According to r²SCAN, Sc6ZnS2 [P-62c] has a formation enthalpy of -0.89 eV atom⁻¹.

According to GGA-PBEsol, Rb2NaFeH6 [P-3m1] has a formation enthalpy of -0.16 eV atom⁻¹.

According to MACE-MPA-0 (machine-learned potential), Ga4STe5 [C2/m] has a formation enthalpy of -0.19 eV atom⁻¹.

At the TM level, Y2Ru3RhB4C2 [C222] (remark: doubtful: it includes the strain energy of another functional's geometry) shows a formation enthalpy of -0.37 eV atom⁻¹.

At the r²SCAN+rVV10 level, Sn2TeSe6 [C2/m] shows a formation enthalpy of -0.29 eV atom⁻¹.

According to PET-OMAD-S (machine-learned potential), HgZn3S4 [Amm2] (ordered, space group Ima2) has a formation enthalpy of -0.65 eV atom⁻¹.

At the BEEF-vdW level, Ba3CaGe2O9 [P-3m1] (remark: doubtful: it includes the strain energy of another functional's geometry) shows a formation enthalpy of -2.24 eV atom⁻¹.

According to r²SCAN, FeIr9Cu2 [P4/mmm] (remark: doubtful: it includes the strain energy of another functional's geometry) has a formation enthalpy of 0.12 eV atom⁻¹.

According to HSE, Pb6SiSe8 [F-43m] has a formation enthalpy of -0.44 eV atom⁻¹.

At the GGA-PBEsol level, Ag4Cl2IBr [Ama2] shows a formation enthalpy of -0.37 eV atom⁻¹.

At the PET-MAD-S 1.6 (machine-learned potential) level, MoRh [Cmmm] shows a formation enthalpy of -0.09 eV atom⁻¹.

At the PET-MAD-S 1.6 (machine-learned potential) level, Au4Sn2BiSb [Cccm] shows a formation enthalpy of 0.01 eV atom⁻¹.

At the GGA-PBEsol level, Ca3TiN3 [Cmcm] shows a formation enthalpy of -1.16 eV atom⁻¹.

According to MACE-MPA-0 (machine-learned potential), HfTa4CN4 [R3m] has a formation enthalpy of -1.09 eV atom⁻¹.

According to BLYP, Ba2Ir3Pt [C2/m] (remark: doubtful: it includes the strain energy of another functional's geometry) has a formation enthalpy of -0.35 eV atom⁻¹.

At the revTPSS level, SrCa2CuSi2O8 [P-3m1] shows a formation enthalpy of -2.63 eV atom⁻¹.

According to WC, AuSnSb [P2_13] (remark: doubtful: it includes the strain energy of another functional's geometry) has a formation enthalpy of -0.15 eV atom⁻¹.

According to PET-MAD-S 1.6 (machine-learned potential), Sr3Zn2Sn2 [Immm] has a formation enthalpy of -0.61 eV atom⁻¹.

At the revTPSS level, In4P2BiSb [Pmm2] shows a formation enthalpy of 0.01 eV atom⁻¹.

According to RPA@r²SCAN, ZrNb2Si2C5 [P3m1] has a formation enthalpy of 0.05 eV atom⁻¹.

At the PBEsol+D3(BJ) level, GaSe [Fm-3m] shows a formation enthalpy of -0.44 eV atom⁻¹. As measured, GaSe (phase not stated) has a formation enthalpy of -38.5 kcal/mol (298 K).

At the LDA level, half-Heusler TiNiGe [F-43m] shows a formation enthalpy of -0.79 eV atom⁻¹.

At the r²SCAN level, HfV2N2 [Immm] shows a formation enthalpy of -1.30 eV atom⁻¹.

According to LDA, Y4AsSb2Se [Imma] (Imma chemical order, 62% hetero-pairs) (remark: doubtful: it includes the strain energy of another functional's geometry) has a formation enthalpy of -1.50 eV atom⁻¹.